1. monoclinic hafnium dioxide, S dopant on an O site (SO), on O bonded to 3 Hf at 2.08 Å on average, magnetization 0 μB per cell at charge 0 and 1 μB per cell at charge -1: HSE06 hybrid DFT (remark: such energies were too low in their lab check) vertical photoionization energy for electron emission from charge state -1 1.00 eV
2. amorphous Si3N4 with 4.3 NH2 and 4.3 NH per 100 Å² of surface, reaction N-H* + Ru(EtCp)2 → N-Ru(EtCp)* + EtCpH (Ru(EtCp)2 = bis(ethylcyclopentadienyl)ruthenium) at a full inhibitor layer of trichloro(propyl)silane (bound by Si(nPr)Cl3 + H* → SiC3H7Cl2* + HCl; 2.6 per nm²), surface cell area 1.16 nm²: r2SCAN+rVV10 (remark: not checked against measurements; a higher saddle may lie on the way; its edge-sharing tetrahedra may be unusually reactive; one patch of a glass that a learned potential made; the slab has a lower form) transition-state energy relative to the separated reactants 3.38 eV, activation barrier relative to the adsorbed state 4.22 eV, change in transition-state energy on inhibition, inhibited minus uninhibited, most favourable site on each surface 1.76 eV
3. C2H5(ads) → CH3CH(ads) + H(ads) on Al-terminated RuAl(100): harmonic transition-state theory on RPBE//rev-vdW-DF2 log10(k_f/s⁻¹) at 200 °C -6.9, log10(k_f/s⁻¹) at 300 °C -3.4, log10(k_f/s⁻¹) at 400 °C -1.0, log10 of the site-normalized backward rate constant in s⁻¹ at unit coverages, 300 °C 3.4
4. otherwise clean Si(001)-2×1, band of the bend of GeH bonded to three Si (2 modes per cell) at the reacting site before the step Cl* + H* → HCl(g) (at the two atoms of one dimer (Si-Cl and Ge-H)), 2.4 nm² cell: rev-vdW-DF2 intensity-weighted ⟨ν̃_harm⟩ 537 cm⁻¹
5. the gas-phase ion-pair formation e⁻ + XeF4 → XeF3⁺ + F⁻ + e⁻: B2GP-PLYP-D3(BJ)//ωB97X-D3(BJ) (remark: not checked against measurements) thermodynamic energy threshold E_thr at 0 K 9.73 eV
6. IrH(acac)(OH) formation from Ir(acac) and H2O via gas-phase oxidative addition, acac: acetylacetonate: ωB97M-V//ωB97X-D3(BJ) quantum tunnelling correction factor at 100 °C from the Eckart model for the highest transition state 1, quantum tunnelling correction factor at 200 °C from the Eckart model for the highest transition state 1, quantum tunnelling correction factor at 300 °C from the Eckart model for the highest transition state 1, quantum tunnelling correction factor at 400 °C from the Eckart model for the highest transition state 1
7. reactant complex of the gas-phase oxidative addition Ru(chd)(CO)2 + HI → RuH(chd)I(CO)2, singlet; chd: 1,3-cyclohexadiene: PBE0-D3(BJ)//ωB97X-D3(BJ) (remark: not checked against measurements) enthalpy relative to the separated reactants at 298 K -67.2 kJ mol⁻¹
8. Pt5 cluster on Ag(111), most stable configuration found, no reaction with the surface: DFT (PBEsol) (remark: the same calculation in r2SCAN+rVV10 missed its lab check; a larger cell may hold a lower, longer shape; rests on an intact structure that is metastable against reacting with the surface; the program warned about an electronic state) E_b/n relative to isolated gas-phase atoms (positive = bound) 5.12 eV
9. e + GaBr3(C2H4) → C2H4 + GaBr3+ + 2e (dissociative ionization, gas phase): ωB97M-V//ωB97X-D3(BJ) (remark: not checked against measurements) thermodynamic energy threshold E_thr at 0 K 10.79 eV
10. oxygen vacancy in amorphous indium–gallium–zinc oxide (In:Ga:Zn atomic ratio 4:1:1), 174-atom supercell, sample 4: HSE06 (relaxed in HSE06) + transition-state theory with r2SCAN prefactors (remark: a learned potential made the glass; not checked against measurements; corrected for the glass's own relaxation) E_a from an Arrhenius fit of the defect diffusivity over 100–400 °C, charge state +2 1.57 eV, log10 D_0 (cm²/s), q = +2, 100–400 °C -0.2
11. gaseous MoO2(OOH)Br: ωB97X-D3(BJ) molecular dipole moment 2.59 D
12. SiCl2CH2CHCH2* → SiClCH2CHCH2* + Cl* step on the Si-terminated PtSi(011) slab (axes b < a < c): rev-vdW-DF2 (remark: not checked against measurements) ΔE_r (each adsorbed species calculated separately) -0.49 eV
13. gaseous PF2Cl⁺, doublet, cation of: chlorodifluorophosphine: ωB97X-D3(BJ) vibrational wavenumber in the harmonic approximation (mode 1 out of 6, lowest first) 254 cm⁻¹, vibrational wavenumber in the harmonic approximation (mode 2 out of 6, lowest first) 316 cm⁻¹, vibrational wavenumber in the harmonic approximation (mode 3 out of 6, lowest first) 403 cm⁻¹, vibrational wavenumber in the harmonic approximation (mode 4 out of 6, lowest first) 638 cm⁻¹, vibrational wavenumber in the harmonic approximation (mode 5 out of 6, lowest first) 996 cm⁻¹, vibrational wavenumber in the harmonic approximation (mode 6 out of 6, lowest first) 1065 cm⁻¹
14. pristine β-Ga2O3(010), ligand transfer O* + Hacac → O-H* + acac*, which hands acac to a top Ga atom (originally bonded to 3 O), 1.37 nm² supercell: HSE06-D3(BJ)//r2SCAN+rVV10 (remark: not checked against measurements; the surface is metastable, as it has a lower form) adsorption energy of the reactant in the initial state, negative when bound -1.87 eV, reaction energy relative to the separated reactants -3.24 eV
15. the aqueous cleavage of the Si-O bond of Si(OH)3-OAl(OH)3⁻ (a cluster model of a silicate of Al) by HF2⁻, 3 further explicit waters, etchant at 1 mol/L, associative path: r2SCAN-D4/SMD//B3LYP-D4 (remark: this method missed its lab check; the change with temperature is unreliable; continuum solvation is poor at so high a charge; the metal has fewer neighbors than in many solids, so may react far more easily than its film; the metal may hold too few waters; forms with a further bridge, which can be much lower, were left out) log10 of the per-bond transition state theory rate in s⁻¹ at 80 °C in 1 M etchant 4.1
16. dried non-crystalline SiO2 with strained, surface-exposed Si and free OH at an areal density of 1.4 nm⁻², C atom (bonded to 3 H and Si; C-Si 1.85 Å) of intact adsorbed SiMe3(NHSiMe3), adsorbed at an areal density of 0.69/nm²: r2SCAN+rVV10 (remark: one small patch, and a learned potential made the glass; the surface is metastable, as it has a lower form) d(C–H) 1.09 angstrom, height z (z = 0 at the top heavy atom of the adsorbate-free surface) 0.7 angstrom
17. interstitial boron impurity at the [001]-axis Σ5 (310) symmetric tilt boundary in Cu3Au-type Al3Sc, solute coverage 1.89 atoms/nm²: PBEsol + Landauer transport (remark: the same calculation in r2SCAN missed its lab check on pure metals' clean boundaries; may not be converged) solute-induced increase in specific grain boundary resistance 0.22 fΩ m², resistance–area product (RA) 1.98 fΩ m², electron reflection coefficient R (mean) 53.5 %, Landauer conductance per unit area 0.2701 ×10¹⁵ S/m²
18. gas-phase reaction TaCl5 + HF → TaFCl4 + HCl: ωB97M-V//PBE0-D3(BJ) (remark: not checked against measurements; the reactants first form a complex; the barrier from the reactants' complex may be much higher) ΔH‡ (298 K), one step, relative to separated reactants -6.0 kJ mol⁻¹, single-step activation free energy from separated reactants at 298 K and 1 bar 35 kJ mol⁻¹, single-step activation free energy from separated reactants at 500 K and 1 bar 63 kJ mol⁻¹, single-step activation free energy from separated reactants at 700 K and 1 bar 91 kJ mol⁻¹
19. gas-phase ligand exchange Ir(acac)(CO)2 + SiH3N(CH3)2 → Ir(N(CH3)2)(CO)2 + SiH3OC(CH3)(CHC(CH3)(O)), acac: acetylacetonate: transition-state theory with Eckart tunneling on PW6B95-D3(BJ)//ωB97X-D3(BJ) (remark: not checked against measurements; a far lower saddle may exist) log10 of the high-pressure-limit rate constant (cm³ molecule⁻¹ s⁻¹) at 100 °C -27.2, log10 of the high-pressure-limit rate constant (cm³ molecule⁻¹ s⁻¹) at 200 °C -24.8, log10 of the high-pressure-limit rate constant (cm³ molecule⁻¹ s⁻¹) at 300 °C -23.2, log10 of the high-pressure-limit rate constant (cm³ molecule⁻¹ s⁻¹) at 400 °C -22.1
20. splitting of surface-bound SiN(CH3)2 into surface-bound N(CH3)2 and one silicon adatom on the cobalt/silicon-terminated (100) face of CoSi: rev-vdW-DF2 (remark: this method missed its lab check; no saddle was found on the path) barrier along the proposed path, relative to the adsorbed reactant 0.32 eV
21. Mo(NH3)Cl2* → Mo(NH3)Cl* + Cl* on the Mo/N-terminated β-Mo2N(001) surface: optB88-vdW//rev-vdW-DF2 (remark: this method puts whole depositions too far uphill) ΔE_r (each adsorbed species calculated separately) 0.45 eV
22. gas-phase reaction GeMe2F2 → GeMeF2 + Me: CCSD(T)//PBE0-D3(BJ) bond strength as the dissociation enthalpy at T = 298 K 351.3 kJ mol⁻¹
23. pristine Ru(0001) compared to a-SiO2 with a surface OH density of 4.1 per nm², initial uptake of bis(cyclopentadienyl)ruthenium after the inhibitor acetic acid (100 Pa; a full layer wherever it stays), precursor pressure of 10 Pa: transition-state theory on rev-vdW-DF2//r2SCAN+rVV10 (no better than guessing on published processes) (remark: this method missed its lab check on sticking probabilities; first steps on ideal surfaces, not a film's selectivity; one patch of a glass that a learned potential made; the slab has a lower form; this approach missed its lab check on selectivity; uptake on Ru(0001) may be too low; uptake on SiO2 may be too high) lg of the substrate-to-substrate uptake rate ratio, Ru(0001) divided by SiO2, T = 150 °C -38.0
24. polar orthorhombic (Pca21) ZrO2 with Sc on 6.25% of the cation sites and compensating vacancies on 1.56% of the O sites, (001) film under -2% biaxial strain, one quasirandom Zr30Sc2O63 supercell, lowest of the unconstrained polarization-reversal paths found, 32 f.u. reversed: DFT-LDA (remark: not checked against measurements; the path passes a structure below both polar states) polarization switching barrier 28.5 meV per formula unit